We ran rev-vdW-DF2 on one Ti atom replacing an N atom in the topmost plane of the TiN(100) surface (Ti relaxes off the site) (remark: magnetic, but relaxed without spin; metastable, as the impurity lies lower away from the site) and found that its height h of Ti above the top atoms of the bare surface is 1.35 Å, its off-centre displacement of the titanium atom is 1.35 Å, its distance from the Ti atom to its nearest Ti neighbor is 2.68 Å, its Bader charge on Ti is -0.12 e and its largest host-lattice atomic displacement u_max is 0.13 Å.